When CaCu$_{2}$Ga [R$\bar{3}$m, No. 166] is calculated with HSE06, the stiffness matrix element C13 is 15.95 GPa, the stiffness matrix element C33 is 77.94 GPa, the stiffness matrix element C44 is 16.34 GPa, the Poisson's ratio (Hill) is 0.262, the isotropic aggregate V$_{P}$ is 4.399 km/s and the transverse elastic wave velocity in the polycrystal is 2.497 km/s.

When LiCa$_{2}$AlSe$_{4}$ [I$\bar{4}$, No. 82] is calculated with PBEsol, the stiffness matrix element C13 is 32.31 GPa, the stiffness matrix element C33 is 26.13 GPa, the stiffness matrix element C44 is 13.94 GPa, the Poisson's ratio (Hill) is 0.404, the isotropic aggregate V$_{P}$ is 3.251 km/s and the transverse elastic wave velocity in the polycrystal is 1.306 km/s.

We ran r2SCAN+D3(BJ) on MgTe (magnesium telluride) [P$\bar{3}$m1, No. 164] and found that its stiffness matrix element C13 is 10.86 GPa, its stiffness matrix element C33 is 21.99 GPa, its stiffness matrix element C44 is 6.89 GPa and its Poisson's ratio (Hill) is 0.314.

When PtVSe₂Te₂ [P3̄m1] (fixed TaPtSe₂Te₂ cell) is calculated with rVV10, the stiffness matrix element C13 is 21.84 GPa, the stiffness matrix element C33 is 17.52 GPa, the stiffness matrix element C44 is 11.09 GPa, the highest spin magnetic moment among all atomic sites is 1.407 Bohr magnetons and the Poisson's ratio (Hill) is 0.307.

We ran PBEsol on Ta$_{4}$ZrFe$_{5}$ [P4/mmm, No. 123] (pressure: 6 GPa) and found that its stiffness matrix element C13 is 188.8 GPa, its stiffness matrix element C33 is 352.4 GPa, its stiffness matrix element C44 is 65.13 GPa, its highest spin magnetic moment among all atomic sites is 1.020 Bohr magnetons, its Poisson's ratio (Hill) is 0.363 and its isotropic aggregate V$_{P}$ is 5.112 km/s.

When PtS2 [P63mc] is calculated with rev-vdW-DF2, the stiffness matrix element C13 is 23.14 GPa, the stiffness matrix element C33 is 35.70 GPa, the stiffness matrix element C44 is 15.74 GPa and the Poisson's ratio (Hill) is 0.256.

When HgMg$_{3}$Se$_{3}$Te [P3m1, No. 156] is calculated with PBEsol, the stiffness matrix element C13 is 32.89 GPa, the stiffness matrix element C33 is 59.17 GPa, the stiffness matrix element C44 is 12.36 GPa, the Poisson's ratio (Hill) is 0.363, the isotropic aggregate V$_{P}$ is 3.638 km/s and the transverse elastic wave velocity in the polycrystal is 1.685 km/s.

When Pd$_{2}$CuSn [P4/mmm, No. 123] is calculated with r2SCAN, the stiffness matrix element C13 is 135.6 GPa, the stiffness matrix element C33 is 205.3 GPa, the stiffness matrix element C44 is 60.98 GPa, the Poisson's ratio (Hill) is 0.355, the isotropic aggregate V$_{P}$ is 4.568 km/s and the transverse elastic wave velocity in the polycrystal is 2.165 km/s.

We ran r2SCAN on ZnIn2Se4 [P-42m] and found that its stiffness matrix element C13 is 32.04 GPa, its stiffness matrix element C33 is 56.05 GPa, its stiffness matrix element C44 is 30.73 GPa, its Poisson's ratio (Hill) is 0.274, its isotropic aggregate V$_{P}$ is 3.608 km/s and its transverse elastic wave velocity in the polycrystal is 2.012 km/s.

We ran PBEsol on MnPd2Pt9 [P4/mmm] (on the lattice of MnCo2Pt9) and found that its stiffness matrix element C13 is 265.2 GPa, its stiffness matrix element C33 is 405.1 GPa, its stiffness matrix element C44 is 123.7 GPa, its highest spin magnetic moment among all atomic sites is 3.592 Bohr magnetons, its Poisson's ratio (Hill) is 0.358 and its isotropic aggregate V$_{P}$ is 4.756 km/s.

When Mg$_{2}$Cd$_{3}$S$_{4}$Se [I$\bar{4}$m2, No. 119] is calculated with PBEsol, the stiffness matrix element C13 is 51.51 GPa, the stiffness matrix element C33 is 69.05 GPa, the stiffness matrix element C44 is 25.39 GPa, the Poisson's ratio (Hill) is 0.366, the isotropic aggregate V$_{P}$ is 4.487 km/s and the transverse elastic wave velocity in the polycrystal is 2.065 km/s.

We ran r2SCAN on KGaPbS4 [I-4] and found that its stiffness matrix element C13 is 12.38 GPa, its stiffness matrix element C33 is 21.67 GPa, its stiffness matrix element C44 is 8.74 GPa, its Poisson's ratio (Hill) is 0.287, its isotropic aggregate V$_{P}$ is 2.955 km/s and its transverse elastic wave velocity in the polycrystal is 1.615 km/s.

We ran r2SCAN on SrZnSi [P-6m2] (on the lattice of LaZnSi) and found that its stiffness matrix element C13 is 36.10 GPa, its stiffness matrix element C33 is 102.0 GPa, its stiffness matrix element C44 is 41.65 GPa, its Poisson's ratio (Hill) is 0.215, its isotropic aggregate V$_{P}$ is 5.450 km/s and its transverse elastic wave velocity in the polycrystal is 3.284 km/s.

We ran r2SCAN on MoMnGaC [P-3m1] and found that its stiffness matrix element C13 is 141.2 GPa, its stiffness matrix element C33 is 291.6 GPa, its stiffness matrix element C44 is 120.7 GPa, its highest spin magnetic moment among all atomic sites is 2.476 Bohr magnetons, its Poisson's ratio (Hill) is 0.257 and its isotropic aggregate V$_{P}$ is 6.203 km/s.

We ran PBEsol on Co$_{6}$PtGe$_{4}$ [P3m1, No. 156] and found that its stiffness matrix element C13 is 136.7 GPa, its stiffness matrix element C33 is 224.0 GPa, its stiffness matrix element C44 is 36.37 GPa, its highest spin magnetic moment among all atomic sites is 1.384 Bohr magnetons, its Poisson's ratio (Hill) is 0.390 and its isotropic aggregate V$_{P}$ is 4.956 km/s.

When CsSrBi [P4/nmm, No. 129] (pressure: 3 GPa) is calculated with r2SCAN, the stiffness matrix element C13 is 21.13 GPa, the stiffness matrix element C33 is 40.52 GPa, the stiffness matrix element C44 is 1.00 GPa and the Poisson's ratio (Hill) is 0.411.